Calculated properties

When an O vacancy with added NH near the interface of amorphous HfO2 on amorphous In2O3 (in the amorphous HfO2, 2.0 Å away from interface 1) is calculated with r2SCAN (remark: one site in one model; shallow levels aren't counted; the passivant doesn't stay bonded at the defect; includes a wider rearrangement of the stack), the lowest-formation-energy charge state with the Fermi level at the valence band edge of amorphous In2O3 is 4 e and the most stable charge state when EF lies at the CBM of a-In2O3 is 0.00 e.